Calculated properties

r2SCAN meta-GGA predicts that Ti3Ni2 (P-3m1, no. 164) (remark: doubtful) has an elastic stiffness constant C44 of 41.55 GPa, a Poisson's ratio (Voigt–Reuss–Hill average) of 0.372, a polycrystalline longitudinal sound velocity of 5.748 km s⁻¹, a polycrystalline transverse sound velocity of 2.593 km s⁻¹ and a θD from elastic constants of 351.1 K.